Calculated properties

[r²SCAN] Er2WO6 in P2/c: Er 5d orbital occupancy per atom = 1.1, erbium 5d band centre (filled states only, valence band top at zero) = -2.74 eV, W 5d orbital occupancy per atom = 3.0, tungsten 5d band centre (filled states only, valence band top at zero) = -4.16 eV, O 2p orbital occupancy per atom = 4.9, oxygen 2p band centre (filled states only, valence band top at zero) = -2.06 eV
[r²SCAN] sodium acid sulfate in P21/c: H 1s orbital occupancy per atom = 0.4, hydrogen 1s band centre (filled states only, valence band top at zero) = -7.82 eV, S 3p orbital occupancy per atom = 1.3, sulfur 3p band centre (filled states only, valence band top at zero) = -5.95 eV, O 2p orbital occupancy per atom = 4.9, oxygen 2p band centre (filled states only, valence band top at zero) = -2.72 eV
[r2SCAN+rVV10] C17H15N3S2 in P-1: S 3p orbital occupancy per atom = 4.1, sulfur 3p band centre (filled states only, valence band top at zero) = -2.29 eV
[r²SCAN] Ba2Au3Bi in Fmmm: Bi 6p orbital occupancy per atom = 4.3, mean energy of the filled bismuth 6p states measured from the Fermi level = -2.21 eV
[r²SCAN] PdPtIn in C2/m: Pd 4d orbital occupancy per atom = 9.3, mean energy of the filled palladium 4d states measured from the Fermi level = -3.00 eV, Pt 5d orbital occupancy per atom = 9.1, mean energy of the filled platinum 5d states measured from the Fermi level = -3.00 eV, In 5s orbital occupancy per atom = 1.1, mean energy of the filled indium 5s states measured from the Fermi level = -6.49 eV
[r²SCAN] Ba6ZnGa3 in P21/m: Ba 5p orbital occupancy per atom = 6.0, mean energy of the filled barium 5p states measured from the Fermi level = -14.32 eV, Zn 3d orbital occupancy per atom = 10, mean energy of the filled zinc 3d states measured from the Fermi level = -7.24 eV, Ga 4s orbital occupancy per atom = 1.6, mean energy of the filled gallium 4s states measured from the Fermi level = -5.51 eV
[r2SCAN+U] Sr3Y2BiCu3FeO12 in Amm2: Cu 3d orbital occupancy per atom = 9.2, copper 3d band centre (filled states only, valence band top at zero) = -3.83 eV, Fe 3d orbital occupancy per atom = 5.7, iron 3d band centre (filled states only, valence band top at zero) = -5.84 eV, O 2p orbital occupancy per atom = 5.1, oxygen 2p band centre (filled states only, valence band top at zero) = -2.85 eV
[r²SCAN] Cs2Zn(N3)4 in Pca21: Cs 5p orbital occupancy per atom = 6.0, cesium 5p band centre (filled states only, valence band top at zero) = -6.77 eV, Zn 3d orbital occupancy per atom = 9.9, zinc 3d band centre (filled states only, valence band top at zero) = -4.99 eV, N 2p orbital occupancy per atom = 3.3, nitrogen 2p band centre (filled states only, valence band top at zero) = -4.17 eV